First-principles data

When a two-atom system of uncharged He and Mo in free space (state: lowest found, energy reference: free atoms) is calculated with scalar-relativistic ωB97M-V (remark: not checked against measurements), the energy relative to the separated atoms at R = 0.3 Å is 763.3 eV, the energy relative to the separated atoms at R = 0.35 Å is 544.8 eV, the energy relative to the separated atoms at R = 0.4 Å is 393.6 eV, the energy relative to the separated atoms at R = 0.45 Å is 287.3 eV, the energy relative to the separated atoms at R = 0.5 Å is 212.4 eV and the energy relative to the separated atoms at R = 0.6 Å is 121.2 eV.
When W-substituted InGaZnO₄ (R3m, 25% of the In sublattice, 3.1×10²¹ cm⁻³) (crystal with separate Ga and Zn layers, neutral dopants in a periodic supercell, undoped r2SCAN lattice parameters, without SOC) is calculated with TASK on r2SCAN geometries (remark: not checked against measurements; dopant states pin the Fermi level, so the carrier count is an estimate), the energy shift upon doping of the lowest majority-spin level of the split conduction band minimum is -0.217 eV, the spectral weight (lowest level of the split CB edge, majority spin) is 37 %, the shift ΔE of the second-lowest CBM-derived majority-spin level upon doping is 0.297 eV and the spectral weight of the second-lowest level into which the conduction band edge splits (majority spin) is 60 %.
We ran r2SCAN ΔSCF on r2SCAN+rVV10 geometries on a C atom (bonded to 3 H and N; one of 4 alike) of intact adsorbed SiMe2(NMe2)2 on a-HfO₂ with OH coverage of 6.7 nm⁻² (coverage = 0.84/nm2) (remark: not checked against measurements; one small patch, and a learned potential made the glass) and found that its C 1s binding energy shift relative to C bonded to 3 H and one N in gas-phase SiMe2(NMe2)2 is -1.08 eV, its C 1s core-electron binding-energy shift excluding final-state effects, relative to C coordinated by 3 H and N in gas-phase SiMe₂(NMe₂)₂ is 0.20 eV and its C 1s final-state shift referenced to C bonded to 3 H and N in the free Me2Si(NMe2)2 molecule is -1.28 eV.
When the aqueous conversion of [Ru(C6H15NO3)(H2O)3]³⁺ (octahedral, doublet, ligand bound by 2 alcohol OH and 1 amine N, protonated at alcohol O and coordinated alcohol O ×2) to [Ru(C6H15NO3)(H2O)4]³⁺ (octahedral, doublet, ligand bound by 1 alcohol OH and 1 amine N, protonated at alcohol O ×2 and coordinated alcohol O) (balanced by liquid water; ligand, in any protonation state: triethanolamine) is calculated with LC-ωPBE-D3(BJ)/SMD//B3LYP-D4 with no outer waters (remark: not checked against measurements), the Gibbs energy change under standard-state conditions at 25 °C is 27.3 kJ/mol.
When Cl* on Mo(111) is calculated with RPBE//rev-vdW-DF2 (remark: the same calculation in rev-vdW-DF2 missed its lab check), the E_ads (negative if bound) is -3.90 eV and the ΔE_f [HCl(g)/H₂(g) reference] is -1.70 eV.
We ran PBEsol on rutile-type TiO₂ with 2 substitutional Ga on the Ti sublattice and 1 vacancy on the O sublattice per 8-formula-unit cell ((110) film with in-plane lattice fixed to SnO₂, most favorable arrangement found, P1 symmetry, a ≤ b in the ideal rutile frame) (remark: the same calculation in r2SCAN+rVV10 missed its lab check; for one orientation of the dopants; the cell is polar, so this may be a frozen ferroelectric's response; r2SCAN+rVV10 missed a lab check of how strain shifts anatase's soft mode; undoped rutile TiO2 comes out much too soft) and found that its soft-mode frequency ω_s in the a direction is 113 cm⁻¹, its soft TO mode frequency for E ∥ b is 79 cm⁻¹, its frequency of the soft mode polarized along c is 79 cm⁻¹, its proportion of the ionic dielectric response along a arising from the soft phonon is 0.15, its Δε_soft/ε_ion along b is 0.10 and its c-axis soft-mode contribution normalized to the c-axis ionic dielectric constant is 0.12.
We ran DD-RSH-CAM on the point defect Wᵢ in wurtzite indium mononitride (remark: this charge state isn't settled) and found that its closest tungsten–nitrogen distance, charge state +6 is 1.85 Å and its closest tungsten–nitrogen distance, charge state +5 is 1.86 Å.
When surface decomposition of SiHN(CH₃)₂* to SiN(CH₃)₂* + H* on the Si termination of TaSi₂(101̄2) is calculated with harmonic transition-state theory on RPBE//rev-vdW-DF2, the log10 of the forward rate coefficient in s⁻¹ at 200 °C is 13.0, the log10 of the forward rate coefficient in s⁻¹ at 300 °C is 13.1, the log10 of the forward rate coefficient in s⁻¹ at 400 °C is 13.1 and the log10 of the reverse rate constant in s⁻¹ at 300 °C, per site at unit coverages is 9.0.
We ran RPBE on the point defect F(Si) in tungsten silicide (I4/mmm) (remark: not checked against measurements) and found that its relative formation energy of F (most stable site = 0) under extreme W-rich conditions, at which a native defect forms at no energy cost is 0.00 eV, its relative formation energy of F (most stable site = 0) under extreme Si-rich conditions, at which a native defect forms at no energy cost is 2.83 eV and its formation energy relative to the most stable F site, at the midpoint of the chemical potential range is 0.00 eV.
We ran r2SCAN on a Ga atom (neighbours O at 1.87, 1.89, 1.92, 2.05 and 2.18 Å; nearest metal Zn at 3.08 Å; 2.62 Å from the defect) at interstitial H (charge +1; as a hydroxyl; nearest metals Ga at 2.4 Å, Zn at 2.4 Å, Ga at 2.6 Å, Ga at 3.1 Å and Ga at 3.2 Å) in a-GaZnO (Ga:Zn = 5:1) (remark: not checked against measurements; a learned potential made the glass; without the cell's charged background, about 0.2 eV higher per unit of positive charge; with the core hole its sign may differ) and found that its ΔE_B(Ga 1s, initial state) with respect to the pristine-film Ga average is 0.50 eV and its initial-state contribution to the Ga 1s binding energy shift, referenced to the same atom with no defect present is 0.79 eV.
We ran ωB97M-V//ωB97X-D3(BJ) on gaseous Hf(EtCp)(NMe2)2⁺ (rearranged, cation of: bis(dimethylamido)(ethylcyclopentadienyl)hafnium) and found that its 2S+1 (ground state) is 1.
When a single Cu adatom at a B step (with a triangular microfacet), with Mn in every second site of its edge, of Cu(111) is calculated with transition-state theory on r2SCAN+rVV10 with PBEsol's prefactor (remark: this method missed its lab check on barriers; the added element's arrangement is assumed), the step-down hop rate per path at 25 °C is 12 s⁻¹, the step-down hop rate per path at 100 °C is 2200 s⁻¹, the step-down hop rate per path at 250 °C is 860000 s⁻¹ and the step-down hop rate per path at 400 °C is 2.4e+07 s⁻¹.
When an In atom (neighbours O at 2.03, 2.04, 2.09 and 2.15 Å; nearest metal In at 3.22 Å; 2.35 Å from the defect) at an O vacancy (charge +1; the missing O was bonded to 2 In and 2 Zn; nearest metals Zn at 1.7 Å, In at 2.1 Å, Zn at 2.3 Å, In at 2.4 Å and In at 3.8 Å) in a-In–Ga–Zn–O with cation ratio In:Ga:Zn = 3:1:1 is calculated with LAK on r2SCAN geometries (remark: not checked against measurements; a learned potential made the glass; it may ionize in a larger cell; the isotropic part lacks core polarization; this form is never the stable one in HSE06), the isotropic hyperfine interaction with the indium-115 nucleus is 68.0 MHz, the smallest-magnitude principal value of the ¹¹⁵In hyperfine tensor is 66.0 MHz, the intermediate-magnitude principal value of the ¹¹⁵In hyperfine tensor is 68.0 MHz and the largest-magnitude principal value of the ¹¹⁵In hyperfine tensor is 71.0 MHz.
We ran rev-vdW-DF2 on CH₃NC(CH₃)(O)NCH₃/Co(0001) (remark: this method missed its lab check) and found that its ΔE_f [CH₄(g)/NH₃(g)/H₂O(g)/H₂(g) reference] is 4.09 eV.
We ran LDA on rutile TiO2 with 2 Al for Ti and 2 Sb for Ti in 8 formula units (lowest arrangement found, stress-free, space group Cmmm, the ideal rutile cell's axes a ≤ b) (remark: the same calculation in PBEsol on the r2SCAN+rVV10 structure missed its lab check) and found that its electronic contribution to the permittivity along a is 5.12, its clamped-ion permittivity along the b axis is 5.12 and its cc component of the high-frequency dielectric tensor ε_∞ is 6.31.
We ran scalar-relativistic r2SCAN on a two-atom system of uncharged K and Hg in free space (state: lowest found, energy reference: free atoms) (remark: not checked against measurements) and found that its energy relative to the separated atoms at R = 0.7 Å is 700.7 eV, its energy relative to the separated atoms at R = 0.8 Å is 420.9 eV, its energy relative to the separated atoms at R = 0.9 Å is 261.9 eV, its energy relative to the separated atoms at R = 1 Å is 168.9 eV, its energy relative to the separated atoms at R = 1.1 Å is 112.0 eV and its energy relative to the separated atoms at R = 1.2 Å is 75.59 eV.
When an O atom (bonded to 1 In and 3 Zn; 2.56 Å from the defect) at interstitial H (charge +1; as a hydroxyl; nearest metals Zn at 2.4 Å, In at 2.5 Å, Zn at 2.6 Å, In at 2.7 Å and Zn at 2.7 Å) in a-InZnO (In:Zn = 1:1) is calculated with r2SCAN (remark: such values missed their lab check; a learned potential made the glass; includes a lasting rearrangement of the glass), the ¹⁷O C_Q is -2.65 MHz and the EFG tensor asymmetry is 0.30.
We ran PBEsol on r2SCAN+rVV10 geometries on SrTiO₃ (perovskite, 4 f.u. cell, 1 Ba in place of Sr) ((001) film, 0% epitaxial strain, Pm phase, pseudocubic setting a ≤ b) (remark: not checked against measurements; for one orientation of the dopants) and found that its mean Ba Born charge Z* parallel to a is 2.76 e, its mean barium dynamical effective charge along the b axis is 2.76 e, its average Born effective charge of Ba along the c axis is 2.74 e, its mean Sr Born charge Z* parallel to a is 2.57 e, its mean strontium dynamical effective charge along the b axis is 2.57 e and its average Born effective charge of Sr along the c axis is 2.57 e.
When a C atom (in a molecule with no bond to the surface; bonded to H, 2 C and Co; one of 5 alike) of intact adsorbed CoCp(CO)2 on α-cristobalite SiO₂(101) slab with single (Q3) silanols at a coverage of 4.9 nm⁻² (coverage = 0.61/nm2) is calculated with r2SCAN ΔSCF on r2SCAN+rVV10 geometries (remark: not checked against measurements), the core-level C 1s binding-energy shift (relative to C bonded to H, 2 C and Co in gaseous CoCp(CO)2) is -0.04 eV, the initial-state part of the C 1s shift (relative to C bonded to H, 2 C and Co in gaseous CoCp(CO)2) is 0.62 eV and the final-state (screening) part of the C 1s shift (relative to C bonded to H, 2 C and Co in gaseous CoCp(CO)2) is -0.66 eV.
When a free-standing 1.08 nm thick (111) film of RhSi (P213) (16 atomic layers, unlike faces with the top one Rh-terminated and cut 0.81 Å above the next Si layer) is calculated with PBEsol on rescaled r2SCAN geometries (remark: not checked against measurements), the excess energy with respect to bulk at 0 K is 0.325 eV/atom and the excess energy normalized by the nominal surface area at 0 K is 2.20 J m-2.
We ran HSE06-D3(BJ)//r2SCAN+rVV10 on the ligand transfer F* + Si(CH3)4 → CH3* + SiF(CH3)3, which hands CH3 to a top Al atom (originally bonded to 2 O and 2 F) on fluorinated α-Al2O3(0001), with 10.2 F per nm² (1.37 nm² cell) (remark: not checked against measurements; the starting site has a lower form) and found that its binding energy of the reactant on the surface before reaction (negative if bound) is -0.35 eV, its net reaction energy including product desorption, relative to the separated reactants is 0.01 eV, its energy of the adsorbed product state with respect to the separated reactants is -0.74 eV and its ΔE_des of the gaseous product is 0.75 eV.
When Si₃Ge:P (host space group P-4m2, [P] = 7.5×10²⁰ cm⁻³, 6.25% of Ge sites) (ordered alloy, periodic dopants in charge state q = 0, undoped lattice parameters from r2SCAN, w/o SOC) is calculated with LAK on r2SCAN geometries (remark: not checked against measurements), the energy of the conduction valley at 0.33 of the way from Γ to Z relative to the band edge (undoped host) is 0.156 eV and the change on doping in the energy of the conduction valley at 0.33 of the way from Γ to Z relative to the band edge is 0.011 eV.
When Ir(CH₃C(O)CC(CH₃)O)(C₂H₄)₂* → Ir(C₂H₄)₂* + CH₃C(O)CC(CH₃)O* on Ir(111) is calculated with RPBE//rev-vdW-DF2 (remark: this method puts whole depositions too far uphill), the reaction energy at infinite separation of the adsorbed species is -0.72 eV.
We ran r2SCAN on an O atom (bonded to 2 In and 2 Zn; 2.89 Å from the defect) at interstitial H (charge +1; as a hydroxyl; nearest metals Zn at 2.2 Å, Zn at 2.3 Å, In at 2.7 Å, In at 2.7 Å and In at 2.8 Å) in a-In–Ga–Zn–O with cation ratio In:Ga:Zn = 4:1:1 (remark: such values missed their lab check; a learned potential made the glass; includes a lasting rearrangement of the glass) and found that its ¹⁷O C_Q is -2.77 MHz and its EFG tensor asymmetry is 0.53.
We ran HSE06 on the point defect Feᵢ in wurtzite gallium mononitride (charge +3, spin 5/2, about C3v symmetry, nucleus: Ga with 4 N at 1.84 to 2.15 Å and 1 Fe at 2.43 Å, 2.43 Å from the atom with the most spin, mean of 3 alike) (remark: the isotropic part lacks core polarization) and found that its ⁶⁹Ga principal hyperfine coupling constant (smallest in magnitude) is -19.5 MHz, its ⁶⁹Ga A-tensor eigenvalue of intermediate magnitude is -20.3 MHz and its gallium-69 hyperfine parameter along the principal axis of strongest coupling is -21.2 MHz.
We ran r2SCAN on a Zn atom (with a share of the trapped electrons; neighbours O at 1.97, 2.04 and 2.05 Å; nearest metal Ga at 2.50 Å; 4.31 Å from the defect) at interstitial H (charge -1; as a hydroxyl; nearest metals Ga at 2.2 Å, Zn at 2.3 Å, Ga at 2.7 Å, Ga at 2.7 Å and In at 3.0 Å) in InGaZnO₄ with an amorphous structure (remark: a learned potential made the glass; metals trap two of the electrons, and in HSE06 such forms are almost never as stable as charge +1) and found that its n_s(defect) − n_s(no defect) within the same atom's sphere is 0.08.
We ran r2SCAN+rVV10 on the reaction Si-O + NH3 → Si-NH2 + H-O of one molecule with one Si-O bond in Si₃₆O₇₅H₆ model of amorphous SiO₂ with a 1:6 OH-to-Si ratio (in the pre-reactive complex for attack at Si in 4-fold O coordination, at a typical 1.62 Å bond to a leaving O that links 2 Si at an angle of 137°) (remark: the glass is a bond-switching model) and found that its Si···O separation of the attacked centre and the leaving atom is 1.62 Å, its distance between the attacked Si and the N of the molecule is 3.68 Å, its N–H distance (N from the molecule, H the transferred atom) is 1.02 Å and its distance between the leaving-group oxygen and the transferring hydrogen is 4.45 Å.
When gaseous Ta(OMe)⁺ (quartet, cation of: methoxotantalum) is calculated with PBE0-D3(BJ)//ωB97X-D3(BJ) (remark: the doublet is spin-contaminated, so the true gap may differ much; a ground state's spin is unsure), the electronic energy of the S = 1/2 state relative to the S = 3/2 state is 0.29 eV.
When the point defect Oᵢ in titanium disilicide (Cmcm) (p(O₂) = 1 bar, compound formation neglected) is calculated with r2SCAN+rVV10 on rescaled r2SCAN geometries (remark: not checked against measurements; beyond the dilute limit, so only a formal value), the common logarithm of the equilibrium O-to-host atom ratio in solid solution at 100 °C is 4.9, the common logarithm of the equilibrium O-to-host atom ratio in solid solution at 400 °C is 0.5 and the common logarithm of the equilibrium O-to-host atom ratio in solid solution at 800 °C is -1.5.
When Tl-substituted InGaZnO₄ (R3m, 25% of the In sublattice, 3.1×10²¹ cm⁻³) (crystal with separate Ga and Zn layers, neutral dopants in a periodic supercell, undoped r2SCAN lattice parameters, without SOC) is calculated with r2SCAN (remark: the same calculation in HSE06 missed its lab check), the calculated doping-induced change in the separation of the host-like conduction and valence band edges is -0.256 eV.
When one Ir adatom on free-standing monolayer 1H-MoS₂ with a 21.8° pentagon-heptagon tilt boundary containing S-S bonds is calculated with RPBE on r2SCAN+rVV10 geometries (remark: the same calculation in r2SCAN+rVV10 missed its lab check; the path didn't fully converge), the relative energy of the permeation transition state (reference: isolated atom) is -4.59 eV and the relative energy of the pass-through transition state (zero: adatom on pristine sheet) is -2.14 eV.
We ran LAK ΔSCF on r2SCAN geometries on an O atom (neighbours Ga at 1.85 Å (which has 5 O), Ga at 1.87 Å (4 O), Ga at 1.92 Å (5 O)) in Ga₂O₃ with an amorphous structure (pristine, quenched model 3) (remark: not checked against measurements; a learned potential made the glass) and found that its O 1s binding energy relative to the average for oxygen in the defect-free film is -0.24 eV.